orthorhombic Y₃TaO₇ (Cmcm) was studied in DFT (r2SCAN), where its CBM effective mass equals 2.00 m_e. Within r²SCAN+rVV10, cubic La₃Ag₃Bi₄ (I4̄3d) is found to have a CBM effective mass of 0.35 m_e. monoclinic NaTcCl₅ (C2/c) was studied in r²SCAN+rVV10, where its CBM effective mass equals 1.80 m_e. Cu2ZnSiSeS3 (Cm) was studied in DFT (r2SCAN), where its CBM effective mass equals 0.23 m_e. tetragonal Ca₂CuFeO₃S (P4/nmm) was studied in DFT (r2SCAN), where its CBM effective mass equals 13.00 m_e. monoclinic Ag₃Co(NH₃)₂(CN)₆ (C2/c) was studied in r²SCAN+rVV10, where its CBM effective mass equals 2.60 m_e. orthorhombic Rb₂AgNbS₄ (Fddd) was studied in r²SCAN+rVV10, where its CBM effective mass equals 3.30 m_e. triclinic Ac₂AuIrO₈ (P1̄) was studied in DFT (r2SCAN), where its CBM effective mass equals 2.10 m_e. NaLaMgWO6 (C2/m) was studied in DFT (r2SCAN), where its CBM effective mass equals 1.70 m_e. Within r²SCAN+rVV10, K3PrY2Te6 (C2/m) is found to have a CBM effective mass of 0.50 m_e. monoclinic HgZnS₂ (Cm) was studied in DFT (r2SCAN), where its CBM effective mass equals 0.13 m_e. Within r²SCAN+rVV10, monoclinic C₁₆H₁₅N (P2₁) is found to have a CBM effective mass of 2.30 m_e. Within DFT (r2SCAN), monoclinic CaLa₂RuO₆ (P2₁/c) is found to have a CBM effective mass of 10.00 m_e. Within DFT (r2SCAN), monoclinic RbBa₂P₅O₁₅ (Pc) is found to have a CBM effective mass of 0.54 m_e. Within r²SCAN+rVV10, monoclinic K₃Ce₂YSe₆ (C2/m) is found to have a CBM effective mass of 9.80 m_e. Within r²SCAN+rVV10, Ce4O4Br3Cl (Amm2) is found to have a CBM effective mass of 2.00 m_e. Within r²SCAN+rVV10, trigonal CsZn₂TlSb₂ (P3̄m1) is found to have a CBM effective mass of 0.26 m_e. triclinic LiCrV(PO₄)₂(OH)₂ (P1) was studied in r²SCAN+U, where its CBM effective mass equals 2.80 m_e. Within DFT (r2SCAN), tetragonal EuVO₄ (I4₁/a) is found to have a CBM effective mass of 15.00 m_e. Within r²SCAN+rVV10, monoclinic Na₂Ag₂CaCl₆ (C2/m) is found to have a CBM effective mass of 0.41 m_e. Within DFT (r2SCAN), tetragonal Li₆Si₂O₇ (P4̄2₁m) is found to have a CBM effective mass of 0.66 m_e. tetragonal NH₄AgMoS₄ (I4̄) was studied in r²SCAN+rVV10, where its CBM effective mass equals 2.10 m_e. half-Heusler TaRhSn was studied in DFT (r2SCAN), where its CBM effective mass equals 0.30 m_e. Within DFT (r2SCAN), hexagonal Mg₃CrN₃ (P6₃/mmc) is found to have a CBM effective mass of 1.80 m_e.